LaAu in Pnma by r2SCAN meta-GGA => ΔHf -0.9 eV atom⁻¹
AlGe2Pr in P-3m1, trigonal by r2SCAN meta-GGA => formation energy of the most stable exchange antisite pair 0.72 eV